- triclinic C6H6In2Cl2Se4 (space group #2), at 1 GPa: HSE06+D3 computed bandgap 4.04 eV
- K2CaCl4 (space group I4/mmm): DD-PBE0 computed bandgap 8.09 eV
- rhombohedral ordered CoPSe0.75S0.25 (space group #146), +3% biaxial strain in the (11-20) plane, other dimensions held: SCAN0 computed bandgap 2.56 eV
- triclinic TiSOCl6 (space group #2), -3% biaxial strain in the (001) plane, other dimensions held: HSE06+D3(BJ) computed bandgap 3.59 eV
- B2 RuTi, +1.5% uniaxial strain along [111], other dimensions held: r2SCAN meta-GGA computed bandgap 0.00 eV [observed: unstrained RuTi (B2, Pm-3m): band gap = 0 eV (a metal, no gap)]
- CuAuInAlTe4 (space group I-4), -1.6% biaxial strain in the (110) plane: DFT (PBEsol) computed bandgap 0.00 eV
- orthorhombic Ag2SbAlSe4 (space group #40): EV93 computed bandgap 0.21 eV
- hexagonal SnClI3 (space group #186): B1WC computed bandgap 2.73 eV
- orthorhombic AgYSrSe3 (space group #63): TASK computed bandgap 2.48 eV
- tetragonal AgCaTeF (space group #129), +1% uniaxial strain along [001], other dimensions held: HSE06 hybrid DFT computed bandgap 2.11 eV
- Pb3CdS4 (space group P4/mmm): B3PW91 computed bandgap 1.07 eV
- orthorhombic Pt2YB2 (space group #70): DFT (PBEsol) computed bandgap 0.00 eV
- tetragonal Pt4ScBa3 (space group #123): PBEsol+SOC computed bandgap 0.00 eV
- NiCu5 (space group Cmmm), at 2.5 GPa: HISS computed bandgap 0.00 eV
- Y2Mo2O7 (space group Fd-3m), +1.6% uniaxial strain along [001]: HSE06 hybrid DFT computed bandgap 0.00 eV
- monoclinic Al2AuS3I (space group #8): TASK computed bandgap 2.43 eV
- tetragonal Pt4Ru5 (space group #139): PBEsol+DMFT computed bandgap 0.00 eV
- monoclinic Bi3La4Te (space group #13), +0.5% biaxial strain in the (100) plane: HSE06 hybrid DFT computed bandgap 0.00 eV
- tetragonal AlCrF6 (space group #123), P4/mmm order with 33% unlike pairs: HISS computed bandgap 5.53 eV
- triclinic Ge20H46N2O2Zn2 (space group #2): HSE06+D3 computed bandgap 3.85 eV
- cubic RuTiSr2O6 (space group #225): PBEsol+DMFT computed bandgap 0.00 eV
- rhombohedral ZnS (space group #160), on the lattice of ZnSe: HSE06 hybrid DFT computed bandgap 2.62 eV [observed: unstrained ZnS (β, zincblende, F-43m): band gap = 3.84 eV]
- triclinic As4SO7 (space group #2), at 3 GPa: sX-LDA computed bandgap 3.38 eV
- orthorhombic ordered Cd0.5Zn0.5Se0.875Te0.125 (space group #25), +1.5% shear strain between [001] and [100]: r2SCAN meta-GGA computed bandgap 1.11 eV